First-principles data

Formula & Symmetry & Method & Remark & Bulk modulus B0 [GPa] \\
\hline
Mg₂SiTe₃Se & Cm & DFT-PBEsol & - & 24 \\
CuAg3 & P-6m2 & PET-OMat-S (machine-learned potential) & - & 96 \\
Ba2CaCl6 & P-62m & PBE0-1/3+SOC & - & 39 \\
La₃YNi₄ & Cm & DFT-PBEsol & - & 68 \\
LaAu2AgGa2 & P-3m1 & MACE-MPA-0 (machine-learned potential) & - & 80 \\
LiFeSn2O6 & R3 & rigid-ion Morse (force field) & not the ground state & 155 \\
ZnYScAl & F4̄3m & hybrid DFT (HSE06) & - & 71 \\
TaNb₂Ru & F4̄3m & DFT-PBEsol & - & 231 \\
BaScMg₂In₂ & P3̄m1 & hybrid DFT (HSE06) & - & 38 \\
Hf₂SnSe₅Te & Cm & rVV10 & - & 30 \\
ordered Ti₃Mo₀.₅W₁.₅Al & I4mm & EAM (force field) & doubtful: it relaxed to a cell whose proportions differ from the given one's by over 8% & 146 \\
MgRuIrAl & F4̄3m & DFT-PBEsol & - & 190 \\
ScBa₂TaO₆ & Amm2 & DFT (r2SCAN) & - & 135 \\
Cu₆In₂N & Fm3̄m & PET-OMat-S (machine-learned potential) & - & 111 \\
Tl₂TeS₄ & I4/m & DFT-PBEsol & - & 17 \\
Ti₄InSiC₂ & P6̄m2 & PET-OMat-S (machine-learned potential) & - & 140 \\